Computed values

Crystal; Space group; Case; Method; Remark; Result
BaZn2O3; Immm; -; Boltzmann equation in r2SCAN; -; "fraction of the phonon thermal conductivity carried by interband tunneling at room temperature (r2SCAN BTE) 9.92 %; κL,max/κL,min at room temperature (r2SCAN, BTE) 1.10; minimum principal component of κph(300 K) from the BTE at the r²SCAN level 3.90 W m-1 K-1; mean relative spectral width of the phonon modes at room temperature from Boltzmann transport theory at the r²SCAN level 4.78 %; mean κ_lat at room temperature obtained by solving the phonon Boltzmann equation with r2SCAN force constants 4.06 W m-1 K-1; r2SCAN orientationally averaged lattice thermal conductivity κ_lat for 50 nm grains at room temperature 2.7 W m-1 K-1"
AgZn2AlSe4; I-42m; -; QSGW with the vertex; -; "QP energy gap at the vertex-corrected QSGW level 2.83 eV; vertex-corrected QSGW direct band gap 2.83 eV"
Zn2SnSiN4; Pc; -; r2SCAN meta-GGA; -; formation enthalpy -0.5 eV/atom
Ti4WIr3; Im-3m; -; DFT (PBEsol); -; formation enthalpy -0.7 eV/atom
Tm2C2Te; C2/m; -; r2SCAN+rVV10; -; "crystallographic density Dx 8.75 g cm⁻³; signed distance to the hull of all other phases (positive above) -17 meV per atom; N(EF) 0.33 per eV per atom"
Nb3P; P42/n; -; r2SCAN meta-GGA; -; compression modulus 204 GPa
NdBi3O4Cl4; Pmm2; -; r2SCAN meta-GGA; -; formation enthalpy -1.9 eV/atom
Pd5BiAs; P4/mmm; -; r2SCAN meta-GGA; -; compression modulus 140 GPa
chalcopyrite-type LiPN2; -; -; r2SCAN meta-GGA; -; "crystallographic density Dx 2.95 g cm⁻³; signed distance to the hull of all other phases (positive above) -213 meV per atom; atomization energy per atom 4.59 eV/atom"
orthorhombic YMnO3; Pnma; -; Boltzmann equation in r2SCAN; without scattering by spins; "κL,max/κL,min at room temperature (r2SCAN, BTE) 1.40; minimum principal component of κph(300 K) from the BTE at the r²SCAN level 4.97 W m-1 K-1; mean κ_lat at room temperature obtained by solving the phonon Boltzmann equation with r2SCAN force constants 5.96 W m-1 K-1; r2SCAN orientationally averaged lattice thermal conductivity κ_lat for 20 nm grains at room temperature 3.1 W m-1 K-1"
VSiO3; C2/c; -; r2SCAN, Reuss's bound at 300 K; -; bulk modulus in the Reuss approximation at room temperature from the r2SCAN meta-GGA 140.3 GPa
olivine-type Cd2GeO4; Pnma; (100)-oriented surface; r2SCAN+rVV10; -; E_vac − E_VBM 6.2 eV